Simulation summary

At the r2SCAN level, Nb2BeBP in P-6m2 (temperature: 300, doping: 20) shows a N_v*K* for electrons (n = 10²⁰ cm⁻³, T = 300 K) of 6.9, a p-type Fermi surface complexity factor N_v*K* at 10²⁰ cm⁻³ and 300 K of 4.8 and a two-signed S(300 K) of 10 uV/K.